Calculated properties

MnHf(AsO4)2 [I-4m2], at 600 K by r2SCAN+U => frequency below which heat is carried in 100 nm grains (50%) 82 cm-1, frequency below which heat is carried in 100 nm grains (90%) 231 cm-1
Ba3EuRu2O9 [P63/mmc], at 300 K by r²SCAN => frequency below which heat is carried in 100 nm grains (50%) 67 cm-1, frequency below which heat is carried in 100 nm grains (90%) 246 cm-1
Ba2MgMoO6 [Fm-3m], at 300 K by r²SCAN => frequency below which heat is carried in 100 nm grains (50%) 88 cm-1, frequency below which heat is carried in 100 nm grains (90%) 312 cm-1
hexagonal La$_3$BeScS$_7$ [P6$_3$, no. 173], 300 K by r²SCAN => frequency below which heat is carried in 100 nm grains (50%) 46 cm-1, frequency below which heat is carried in 100 nm grains (90%) 248 cm-1
cubic CuMnCr$_4$S$_8$ [F$\bar{4}$3m, no. 216], 600 K by r²SCAN => frequency below which heat is carried in 100 nm grains (50%) 70 cm-1, frequency below which heat is carried in 100 nm grains (90%) 159 cm-1
monoclinic lead zirconium oxide (PbZrO$_3$) [P2$_1$/c, no. 14], 300 K by r²SCAN => frequency below which heat is carried in 100 nm grains (50%) 48 cm-1, frequency below which heat is carried in 100 nm grains (90%) 273 cm-1
orthorhombic Sc$_2$Te [Pnma, no. 62], 600 K by r²SCAN => frequency below which heat is carried in 100 nm grains (50%) 49 cm-1, frequency below which heat is carried in 100 nm grains (90%) 109 cm-1
monoclinic YCrOTe$_2$ [C2/m, no. 12], 300 K by r²SCAN => frequency below which heat is carried in 100 nm grains (50%) 64 cm-1, frequency below which heat is carried in 100 nm grains (90%) 114 cm-1
monoclinic CuNiF$_4$ [P2$_1$/c, no. 14], 600 K by r2SCAN+U => frequency below which heat is carried in 100 nm grains (50%) 87 cm-1, frequency below which heat is carried in 100 nm grains (90%) 219 cm-1
CuCr3O8 [C2/m], at 600 K by r2SCAN+U => frequency below which heat is carried in 100 nm grains (50%) 97 cm-1, frequency below which heat is carried in 100 nm grains (90%) 360 cm-1
MgHfNi2Bi2 [I-42d], at 300 K by r²SCAN => frequency below which heat is carried in 100 nm grains (50%) 59 cm-1, frequency below which heat is carried in 100 nm grains (90%) 109 cm-1
monoclinic FeNbO4 [P2/c], at 600 K by r2SCAN+U => frequency below which heat is carried in 100 nm grains (50%) 105 cm-1, frequency below which heat is carried in 100 nm grains (90%) 337 cm-1
Ba3PtS2 [Immm], at 600 K by r2SCAN+rVV10 => frequency below which heat is carried in 100 nm grains (50%) 44 cm-1, frequency below which heat is carried in 100 nm grains (90%) 99 cm-1
KEuIrH₆ (potassium europium iridium hydride) [F4̄3m], calculated at 300 K by r²SCAN => frequency below which heat is carried in 100 nm grains (50%) 52 cm-1, frequency below which heat is carried in 100 nm grains (90%) 72 cm-1
Nd3NiAlS7 [P63], at 300 K by r²SCAN => frequency below which heat is carried in 100 nm grains (50%) 45 cm-1, frequency below which heat is carried in 100 nm grains (90%) 111 cm-1
monoclinic AgAsO$_4$ [C2/c, no. 15], 600 K by r²SCAN => frequency below which heat is carried in 100 nm grains (50%) 68 cm-1, frequency below which heat is carried in 100 nm grains (90%) 217 cm-1
triclinic RbCrCl$_3$ [P$\bar{1}$, no. 2], 300 K by r2SCAN+U+rVV10 => frequency below which heat is carried in 100 nm grains (50%) 37 cm-1, frequency below which heat is carried in 100 nm grains (90%) 138 cm-1
tetragonal ordered PtSe$_{0.25}$S$_{0.75}$ [P$\bar{4}$m2, no. 115], 600 K by r²SCAN => frequency below which heat is carried in 100 nm grains (50%) 73 cm-1, frequency below which heat is carried in 100 nm grains (90%) 137 cm-1
ZnPd2PtO6 [Cmmm], at 300 K by r²SCAN => frequency below which heat is carried in 100 nm grains (50%) 120 cm-1, frequency below which heat is carried in 100 nm grains (90%) 373 cm-1
rhombohedral ScSbSe$_3$ [R3m, no. 160], 300 K by r2SCAN+rVV10 => frequency below which heat is carried in 100 nm grains (50%) 51 cm-1, frequency below which heat is carried in 100 nm grains (90%) 110 cm-1
monazite-type LaAsO4 [P21/c], at 600 K by r²SCAN => frequency below which heat is carried in 100 nm grains (50%) 61 cm-1, frequency below which heat is carried in 100 nm grains (90%) 401 cm-1
rhombohedral Cu$_2$Cr$_3$TiS$_8$ [R$\bar{3}$m, no. 166], 600 K by r²SCAN => frequency below which heat is carried in 100 nm grains (50%) 60 cm-1, frequency below which heat is carried in 100 nm grains (90%) 152 cm-1
monoclinic mercury(I) tungstate (Hg$_2$WO$_4$) [C2/c, no. 15], 600 K by r2SCAN+rVV10 => frequency below which heat is carried in 100 nm grains (50%) 37 cm-1, frequency below which heat is carried in 100 nm grains (90%) 598 cm-1
CrVMo₂O₆ (chromium vanadium molybdenum oxide) [R3], calculated at 300 K by r2SCAN+U => frequency below which heat is carried in 100 nm grains (50%) 119 cm-1, frequency below which heat is carried in 100 nm grains (90%) 256 cm-1
cubic Zn$_3$MnSe$_4$ [P$\bar{4}$3m, no. 215], 600 K by r²SCAN => frequency below which heat is carried in 100 nm grains (50%) 39 cm-1, frequency below which heat is carried in 100 nm grains (90%) 97 cm-1
rhombohedral Au$_3$SbS$_3$ [R3c, no. 161], 300 K by r²SCAN => frequency below which heat is carried in 100 nm grains (50%) 29 cm-1, frequency below which heat is carried in 100 nm grains (90%) 92 cm-1
BaZn2(PO4)2 [P21/c], at 300 K by r²SCAN => frequency below which heat is carried in 100 nm grains (50%) 36 cm-1, frequency below which heat is carried in 100 nm grains (90%) 105 cm-1
CoAl4B2O10 [P21/c], at 600 K by r2SCAN+U => frequency below which heat is carried in 100 nm grains (50%) 125 cm-1, frequency below which heat is carried in 100 nm grains (90%) 427 cm-1
monoclinic Ba$_2$GeSe$_2$S$_2$ [P2$_1$/m, no. 11], 300 K by r2SCAN+rVV10 => frequency below which heat is carried in 100 nm grains (50%) 38 cm-1, frequency below which heat is carried in 100 nm grains (90%) 97 cm-1
AgAlTeS [Cc], at 300 K by r2SCAN+rVV10 => frequency below which heat is carried in 100 nm grains (50%) 37 cm-1, frequency below which heat is carried in 100 nm grains (90%) 307 cm-1
orthorhombic CuCoGeS$_4$ [Imma, no. 74], 600 K by r²SCAN => frequency below which heat is carried in 100 nm grains (50%) 72 cm-1, frequency below which heat is carried in 100 nm grains (90%) 184 cm-1
monoclinic Zn$_2$MnTa$_2$O$_8$ [C2/c, no. 15], 300 K by r2SCAN+U => frequency below which heat is carried in 100 nm grains (50%) 60 cm-1, frequency below which heat is carried in 100 nm grains (90%) 217 cm-1